First-principles data

Q: What does HSE06 give for Cd substituting for W in WV2O6 (P42/mnm) (1 in 4) (remark: doubtful: the cell isn't fully relaxed)?
A: The ΔE_sub is 5.31 eV.

Q: What does PET-OMAD-S (machine-learned potential) give for titanium incorporated on the yttrium sublattice (TiY) in Ga2YZn6 (P4/mmm) (1 of 4 replaced)?
A: The ΔE_sub is 1.91 eV.

Task: estimate the rVV10 result for phosphorus incorporated on the selenium sublattice (PSe) (site 3 of 4) in S2Se2SnTi (P3m1) (1 of 16 replaced).
Answer: ΔE_sub 1.27 eV

Q: What does optPBE-vdW give for iodine incorporated on the tellurium sublattice (ITe) (site 1 of 4) in AuGaTe2 (P1) (1 of 12 replaced) (remark: doubtful)?
A: The ΔE_sub is -0.15 eV.

Q: What does PBEsol give for aluminum incorporated on the cadmium sublattice (AlCd) (next to 2 S and 2 Se) in Cd5S4Se2Zn (Pmm2) (1 of 20 replaced)?
A: The ΔE_sub is -0.09 eV.

Task: estimate the PET-OMat-S (machine-learned potential) result for Ru substituting for Si in chalcopyrite ZnSiAs2 (I-42d) (1 in 8).
Answer: ΔE_sub 1.70 eV

Q: What does r2SCAN+rVV10 give for tantalum incorporated on the scandium sublattice (TaSc) (3-fold site) in InN3Sc4 (P63/mmc) (1 of 24 replaced) (remark: doubtful)?
A: The ΔE_sub is 1.47 eV.

Q: What does PBEsol give for hafnium incorporated on the zirconium sublattice (HfZr) in Ni4P2Zr (P42/mnm) (1 of 4 replaced)?
A: The ΔE_sub is 0.32 eV.

Task: estimate the optB88-vdW result for Mo substituting for Cr in L12 CrNi3 (Pm-3m) (1 in 8) (remark: doubtful: it includes the strain energy of another functional's geometry).
Answer: ΔE_sub -0.06 eV

Task: estimate the r2SCAN+SOC result for nitrogen incorporated on the carbon sublattice (NC) (site 1 of 3) in C3Nb2Ta4 (P3m1) (1 of 12 replaced) (remark: doubtful: it includes the strain energy of another functional's geometry).
Answer: ΔE_sub -0.74 eV

Task: estimate the optB88-vdW result for Ta substituting for Fe in FeSi (Pm-3m) (1 in 16) (remark: doubtful: it includes the strain energy of another functional's geometry).
Answer: ΔE_sub 2.73 eV

Q: What does PBEsol give for vanadium incorporated on the manganese sublattice in Ga5Mn2 (P4/mbm) (1 of 12 replaced)?
A: The ΔE_sub is -0.19 eV.

Task: estimate the r2SCAN result for Mo substituting for Fe in Sc3FeC3 (Cmcm) (1 in 4).
Answer: ΔE_sub -0.43 eV

Q: What does PBEsol give for lead incorporated on the tin sublattice (PbSn) in AuBaSn (P63/mmc) (1 of 8 replaced)?
A: The ΔE_sub is 0.46 eV.

Q: What does PBEsol give for yttrium incorporated on the lanthanum sublattice (YLa) in B2LaO6Sc (R-3) (1 of 4 replaced) (remark: doubtful: it includes the strain energy of another functional's geometry)?
A: The ΔE_sub is -0.17 eV.

Task: estimate the r2SCAN+rVV10+SOC result for niobium incorporated on the hafnium sublattice (NbHf) (site 1 of 2) in ordered Hf0.75Zr0.25C (P4/mmm) (1 of 12 replaced) (remark: doubtful: it includes the strain energy of another functional's geometry).
Answer: ΔE_sub 0.68 eV

Task: estimate the r2SCAN+rVV10 result for Co substituting for Pt (next to 6 Zn) in La2Pt5Zn5 (Pmmm) (1 in 10).
Answer: ΔE_sub 2.14 eV

Q: What does r2SCAN give for substitutional K on the Rb site (next to 1 S and 5 Se) in Rb2Sb2SSe3 (P1, #1) (on 1 of 8 sublattice sites)?
A: The ΔE_sub is 0.00 eV.

Task: estimate the r2SCAN result for Pb substituting for Tl in TlTe (C2/c) (1 in 16).
Answer: ΔE_sub -0.30 eV

Task: estimate the PET-OMAD-S (machine-learned potential) result for silicon incorporated on the aluminum sublattice (SiAl) in AlCa4Zn2 (R-3m) (1 of 4 replaced).
Answer: ΔE_sub -0.39 eV

Task: estimate the r2SCAN result for germanium incorporated on the boron sublattice (GeB) in AlBLi2S4 (I-4) (1 of 8 replaced).
Answer: ΔE_sub 1.57 eV

Q: What does r2SCAN+D3(BJ)-ATM give for ruthenium incorporated on the titanium sublattice (RuTi) in rhombohedral BaO3Ti (1 of 9 replaced)?
A: The ΔE_sub is 7.08 eV.

Task: estimate the r2SCAN result for lead incorporated on the indium sublattice (PbIn) in AuInLaZn2 (I-4m2) (1 of 5 replaced).
Answer: ΔE_sub 0.28 eV

Q: What does r2SCAN give for tin incorporated on the zirconium sublattice (SnZr) (3-fold site) in CMoNZr (P3) (1 of 9 replaced)?
A: The ΔE_sub is 3.09 eV.